crystal & space group & system & expt. & functional & remark & result \\
\hline
calcium magnesium nitride & #164 & Nd replacing Ca (Nd$_{\mathrm{Ca}}$) & - & r2SCAN with HSE06 band edges & further charges may be stable & unpaired electrons outside 4f shells (charge +1) 0.00; unpaired electrons outside 4f shells (charge 0) 1 \\
ZnAlAsSe & R3m & As on Se's site & - & r2SCAN with HSE06 band edges & - & unpaired electrons (charge 0) 1; unpaired electrons (charge -1) 0.00 \\
CrMoF$_6$ & #148 & (01$\bar{1}$2) slab, outermost layer F, subsurface 2 F, from the bulk band edges & - & r2SCAN+U & - & electron affinity 5.5 eV \\
mercury(II) telluride & #154 & (10$\bar{1}$0) slab, outermost layer Te, subsurface Hg, from the bulk band edges & HgTe (F-43m): ionisation energy 5.5 eV (photoelectric threshold) & r2SCAN+rVV10 & - & ionization potential 4.9 eV \\
HoPt2Si & Pnma & (010) surface, ending in Pt over Pt & - & DFT-r2SCAN & - & work function 4.6 eV \\
Bi$_4$V$_2$O$_{11}$ & #2 & Bi vacancy defect (Va$_{\mathrm{Bi}}$), site 2i at 0.25 0.47 0.66, in the growth that favours it most & - & r2SCAN with HSE06 band edges & - & formation energy with Fermi level at valence band top (charge +1) 2.46 eV; formation energy with Fermi level at valence band top (charge -3) 7.40 eV \\
Ag$_2$InGaTe$_4$ & #82 & hole self-trapping & - & r2SCAN+rVV10 & no self-trapped carrier was found & trapping energy 0.00 eV \\
Cs$_2$LiAl$_3$F$_{12}$ & #166 & native Li interstitial (Li$_{\mathrm{i}}$), in the growth that favours it most & - & r2SCAN with HSE06 band edges & further charges may be stable & formation energy with Fermi level at valence band top (charge +1) -5.80 eV \\